Calculated properties

Within LDA, Ca6As2PI3 (space group #12) (remark: doubtful: it includes the strain energy of another functional's geometry) is found to have an enthalpy of mixing ΔH_mix from the R-3m end members Ca2PI and Ca2AsI of 0.494 meV atom⁻¹.